## Al on N's site in a stack of monoclinic HfO2(010) between TiN(001) electrodes, 2.4 Å from the electrode's outer plane at interface 1, at a site bonded to 5 Ti, 9.4×10¹³ per cm²
r2SCAN meta-GGA results
remark: one site in one model; the defect moves or rebonds away from this site; only its sign was checked against measurements
electron barrier shift (positive for an increase in effective work function): 0.14 eV